Q: What does ωB97M-V/SMD//B3LYP-D4 give for HO2⁻ cleavage of the Si–N bond in Si(NH2)F2–N(SiH3)2 (Si3N4 cluster model) in aqueous solution, without O–O bond scission (3 additional explicit water molecules, 1 M etchant, associative mechanism) (remark: this method missed its lab check)?
A: The Gibbs free energy of the reactant complex relative to the separated reactants at 25 °C is 24.0 kJ mol⁻¹, the relative free energy ΔG of the adduct IM1 at 25 °C (separated reactants taken as zero) is -33.0 kJ mol⁻¹, the ΔG(separated reactants → TS2) at 25 °C with 2 H transfers in TS2 is 0.4 kJ mol⁻¹, the G(INT2, adduct) − G(separated reactants) at 25 °C is -11.6 kJ mol⁻¹, the ΔG(INT3, adduct) vs. separated reactants at 25 °C is -1.0 kJ mol⁻¹ and the free energy of the adduct INT4 relative to the isolated reactants at 25 °C is -61.3 kJ mol⁻¹.

Q: What does LC-ωPBE-D3(BJ)/SMD//B3LYP-D4 give for the aqueous oxidation of the Si-H bond of Si-H on the dimer of a nine-atom cage cut from Si(100) and capped with H (a cluster model of silicon) by H2O2 with HCl (1 mol dm⁻³ preassociated etchant, 3 further water molecules treated explicitly, oxidation in one elementary step) (remark: this method missed its lab check)?
A: The Gibbs free energy of the reactant complex relative to the separated reactants at 25 °C is 23.9 kJ mol⁻¹, the ΔGTS relative to separated reactants, Si-O formation, H-O formation, Si-H scission, O-O scission and H transfer, 25 °C is 154.8 kJ mol⁻¹ and the ΔGPC relative to isolated reactants (T = 25 °C) is -395.8 kJ mol⁻¹.